Formula, Space group, System, Method, Remark, Defect donor level below the conduction band edge [eV]
ordered In0.75Ga1.25O3, "Ia-3d, #230", As_i, a hydrogen-like model (on r²SCAN's band mass), a hydrogen-like estimate, 0.01